Task: estimate the rVV10 result for C₄H₄TlI₃N₂ (P1̄) (uniaxial strain ε = -0.75% along [010]) (remark: doubtful).
Answer: electron band mass 1.43 mₑ

Q: What does r2SCAN give for intermetallic MnCo₂Pt₄Ni (P2/m)?
A: The DOS within ~0.2 eV of EF is 0.702 states/eV per atom, the spin polarisation near the Fermi level is -48.13 % and the maximum site-projected spin moment is 3.818 μB.

Q: What does SevenNet-0 (machine-learned potential) give for D022 zirconium trialuminide?
A: The K0 is 111 GPa.

Task: estimate the RPA@r2SCAN result for Mg₃GeO (Pm3̄m).
Answer: formation energy per atom -1.24 eV atom⁻¹

Q: What does LDA give for 4H-zinc selenide (P63mc configuration 2 prior to optimization) (remark: doubtful: it includes the strain energy of another functional's geometry)?
A: The ΔE relative to P63mc (form 1) is 1.18 meV atom⁻¹.

Task: estimate the HSE12s result for the magnesium scandium sulfide MgScS₂ (R3̄m).
Answer: calculated band gap 0.00 eV

Q: What does EAM (force field) give for intermetallic Cu₅Co₃Ni₆ (Cm)?
A: The isotropic shear modulus μ (Hill approximation) is 66.48 GPa, the Young's modulus (Voigt–Reuss–Hill average) is 172.3 GPa, the Poisson's ratio (Voigt–Reuss–Hill average) is 0.296, the longitudinal sound velocity vl (polycrystalline) is 5.095 km s⁻¹, the aggregate shear-wave velocity VS is 2.743 km s⁻¹ and the elastic Debye temperature θD is 405.5 K.

Task: estimate the OFR2 result for the ruthenium boride Ru₂B₃ (P6₃/mmc).
Answer: calculated band gap 0.00 eV